Compound  System  Functional  Remark  Result  observed
tetragonal MoO2(100) on an Ag3Sn(001) substrate  -  r2SCAN+rVV10  -  work of separation per unit area 0.79 J/m²; shortest interfacial contact distance 2.16 angstrom; Φ(MoO2) − Φ(Ag3Sn) 1.90 eV  -
Pm-3m NiAl(110) on Fm-3m MnO(100)  -  r2SCAN+rVV10 with HSE06 band edges  this method failed a lab check: a barrier's change between two metals on one substrate  Schottky barrier Φ_n 1.37 eV; Schottky barrier Φ_p 1.64 eV  -
AgGaS2(101) on an AgAlS2(101) substrate  -  r2SCAN+rVV10  -  work of separation per unit interface area 1.35 J/m²; shortest interfacial contact distance 2.25 angstrom; interfacial dipole step Δ_dip -0.40 eV  -
Im-3m Li(100) on Fm-3m Na2Se(111)  -  r2SCAN+rVV10 with HSE06 band edges  this method failed a lab check: a barrier's change between two metals on one substrate  Schottky barrier Φ_n 0.08 eV; Schottky barrier Φ_p 2.87 eV  -
junction between Ba0.5Sr0.5HfO3 and La0.5Bi0.5ScO3, (001) orientation, at the in-plane lattice constant of Ba0.5Sr0.5HfO3  -  a dielectric-dependent hybrid+SOC  -  band offset VBM(Ba0.5Sr0.5HfO3) − VBM(La0.5Bi0.5ScO3) -1.236 eV; calculated band gap of Ba0.5Sr0.5HfO3 6.000 eV; calculated band gap of La0.5Bi0.5ScO3 3.858 eV  -
LaNi2(110) on a BaAu2P4(001) substrate  -  r2SCAN+rVV10  -  shortest interfacial contact distance 2.17 angstrom  -
RuB2(110)/Sb2Se3(101) contact  -  r2SCAN+rVV10 with HSE06 band edges  this method failed a lab check: a barrier's change between two metals on one substrate  Schottky barrier Φ_n 0.74 eV; Schottky barrier Φ_p 0.60 eV  -
IrNi on amorphous ZrO2  -  r2SCAN  a learned potential made the glass  work function Φ of the detached electrode 4.716 eV; rigid work of separation 2.141 J/m²  -
junction between LaAlO3 and NaNbO3, (001) orientation, at the in-plane lattice constant of LSAT  -  a dielectric-dependent hybrid+SOC  -  band offset VBM(LaAlO3) − VBM(NaNbO3) 0.184 eV; calculated band gap of LaAlO3 5.449 eV; calculated band gap of NaNbO3 3.539 eV  -
Ti-site Co at the interface of TiSi2(311) (C54 structure) with silicon (111)  1.3×10¹⁴ cm⁻²  r2SCAN  another sort of site lies lower; the contact is strongly strained; an idealized interface; this method failed its lab check  ΔE (interstitial in Si bulk minus main interface site) 2.37 eV; E(Si site, 1st atomic layer of Si) − E(main interface site) -0.37 eV; site preference energy relative to the main interface site, Ti-substitutional, first atomic layer of C54-TiSi2 0.00 eV; E(X_Ti, bulk C54-TiSi2) − E(main interface site) 1.66 eV; ΔE of the interstitial in bulk C54 TiSi2, referenced to the main interface site 0.77 eV  -
FeRe/a-SiO2 interface  -  r2SCAN with HSE06 band edges  a learned potential made the glass; doubtful  Schottky barrier Φ_p 5.15 eV  -
NbGe2(10-11)/AlN(11-20) contact  -  r2SCAN+rVV10 with HSE06 band edges  this method failed a lab check: a barrier's change between two metals on one substrate  Schottky barrier Φ_n 2.57 eV; Schottky barrier Φ_p 3.07 eV  -
CuAu(101)/TiSi2(010) (C54 type) interface  -  r2SCAN+rVV10  -  interface separation energy 2.84 J/m²; work of adhesion (capped at twice the metal surface energy) 2.81 J/m²; wetting angle θ 0 °; interface spacing 1.60 angstrom  -
Ga(010)/B-ended aluminium diboride-structured AlB2(0001) interface  -  r2SCAN+rVV10  -  interface separation energy 2.08 J/m²; work of adhesion (capped at twice the metal surface energy) 2.08 J/m²; interface spacing 1.98 angstrom  -
junction between CdS0.125Se0.875 and CdSe, (001) orientation, at the in-plane lattice constant of CdSe  -  HSE06+SOC  -  band offset CBM(CdSe) − CBM(CdS0.125Se0.875) -0.007 eV; band offset VBM(CdS0.125Se0.875) − VBM(CdSe) -0.034 eV; calculated band gap of CdS0.125Se0.875 1.428 eV; calculated band gap of CdSe 1.387 eV  -
Hf(0001) on an YGe3(010) substrate  -  r2SCAN+rVV10  -  work of separation per unit area 4.29 J/m²; shortest interfacial contact distance 2.76 angstrom; Φ(Hf) − Φ(YGe3) -0.12 eV  -
Pnma SrHfO3(001) on Im-3m Ta(110)  -  r2SCAN+rVV10  an idealized interface; this method failed its lab check  inverse interfacial capacitance density including ionic relaxation -0.5 m²/F; relaxed-ion equivalent oxide thickness change ΔEOT -0.2 angstrom  -
Cu3Au(111) on Mo-ended Mo2B(001) (CuAl2 structure)  -  r2SCAN+rVV10  -  interface separation energy 3.89 J/m²; work of adhesion (capped at twice the metal surface energy) 3.26 J/m²; wetting angle θ 0 °; interface spacing 2.20 angstrom  -
AlInN2(110) [wurtzite (10-10)] on a TlInS2(0001) substrate  -  r2SCAN+rVV10  -  work of separation per unit area 0.46 J/m²; shortest interfacial contact distance 2.57 angstrom; interface dipole (ID) 0.77 eV  -
VNi2 in contact with GaN(10-10)  -  r2SCAN with HSE06 band edges  this method failed its lab check  Schottky barrier Φ_n 0.74 eV; Schottky barrier Φ_p 2.41 eV  -
Zn in contact with InAlP2(001)  -  r2SCAN  -  γ_int 0.43 J/m²  -
Y in contact with GaAs(100)  -  r2SCAN with HSE06 band edges  this method failed a lab check: a barrier's change between two contacts on one III–V crystal; this method failed a lab check: a barrier's change between two nitrides or other such compounds on Si or Ge  Schottky barrier Φ_n 0.24 eV; Schottky barrier Φ_p 0.98 eV  Y on GaAs: Schottky barrier for electrons = 0.71 eV (film, 1e+16 carriers per cm³, MOCVD-grown GaAs, metal deposited in UHV, I-V)
Fm-3m HfN(100) on Im-3m Cs(100)  -  r2SCAN+rVV10  -  work of separation per unit area 0.37 J/m²; shortest interfacial contact distance 3.39 angstrom; Φ(HfN) − Φ(Cs) 0.35 eV  -
I4/mmm Ba2ZnN2(110) on C2/c Nb2O5(100)  -  r2SCAN+rVV10 with HSE06 band edges  -  band offset VBM(Ba2ZnN2) − VBM(Nb2O5) 3.04 eV; band offset CBM(Ba2ZnN2) − CBM(Nb2O5) 0.12 eV  -